Computed values

We ran DFT (r2SCAN) on IrFeCa₂O₆ [C2/m] (remark: not the ground state) and found that its cell parameter a is 9.373 angstrom, its b is 5.449 angstrom and its unit-cell edge length c is 5.497 angstrom. We ran HISS on the (11-20) surface of In4NP3 [P3m1] (4.0 Å film) and found that its calculated band gap is 3.0 eV. We ran optB88-vdW on IrNb₃ [Pm-3n] and found that its density of electronic states g(E) within roughly 0.4 eV on either side of the Fermi level is 0.808 states/eV per atom. When Br substituting for S (site 1 of 3) in Pt4S4SeTe3 [Cm] (1 in 12) is calculated with PET-OMat-S+D3(BJ) (machine-learned potential), the substitutional energy is 0.5 eV.